First-principles data

According to r²SCAN, PtLu (space group Pnma) has a calculated band gap of 0.00 eV. At the r²SCAN level, Be₃Pd₄ (space group P4/mmm) shows an energy of formation of -0.52 eV/atom. At the r²SCAN level, alpha-CrCdO₄ shows a net moment of 0.00 μB/atom. According to r2SCAN+rVV10, LiSbSCl₂ (space group Cmcm) has an energy of formation of -1.21 eV/atom. At the r²SCAN level, Be₃Au₂ (space group I4/mmm) shows a density of 11.25 g/cm³, a cohesive energy of 3.69 eV/atom and a states at Fermi level of 0.181 per eV per atom. According to r2SCAN+U, NiMgF₄ (space group Cmmm) has a volume of 11.0 Å³/atom. According to r2SCAN, fully quasi-harmonic, matlockite-type SrClF (space group P4/nmm) has a mean linear thermal expansion at 300 K in the full quasi-harmonic approximation by r2SCAN of 24.5 10⁻⁶/K. According to G0W0@r2SCAN, Ba₃Ge₂O₄Te₃ (space group R3m) has a calculated band gap by G0W0 to which the spectrum is moved of 3.11 eV and a calculated band gap by G0W0 of 3.11 eV. In experiments on it, the band gap is 2.08 eV (trigonal). According to r²SCAN, Na₂Sb₄O₇ (space group C2/c) has a density of 4.49 g/cm³, an energy above competing phases of -11 meV/atom and a cohesive energy of 4.05 eV/atom. Experimentally, Na2Sb4O7 (C2/c) has a density of 4.58 g/cm³. According to HSE, ZnHg₂MgS₄ (space group Pc) has a calculated least direct gap of 2.03 eV. According to linear response in PBEsol, Zr4Nb5WAl2 (space group Amm2) has an electron-phonon coupling λ of 1.29. At the r²SCAN level, ReLiN₂ (space group R3m) (temperature: 300) shows a share of the heat-carrying phonons' scattering that is by four-phonon collisions at 300 K by the Boltzmann equation in r2SCAN of 8 % and a free path beyond which half of the heat is carried at 300 K by the Boltzmann equation in r2SCAN of 100.2 nm. At the a fit to the RPA's screening (on r2SCAN's bands) level, ZnIBr (space group P222₁) shows an inverse range of the screening of 1.18 Å⁻¹. According to r²SCAN, CaNaBO₃ (space group P6̄2m) has a net moment of 0.00 μB/atom. According to DD-r2SCANH with spin-orbit coupling, Ca2HfZrN4 (space group R-3m) has an excess of the least direct gap over the band gap by DD-r2SCANH of 0.74 eV. According to an independent-particle absorption spectrum (r2SCAN+rVV10, shifted to HSE06's gap), K₂AsP₂ (space group Fmmm) has a limiting solar efficiency of a film 50 nm thick of 17.5 %, a birefringence at 589 nm of 2.541, a refractive index at 589 nm of 3.14 and a calculated height of the onset of absorption above the band gap of 0.20 eV.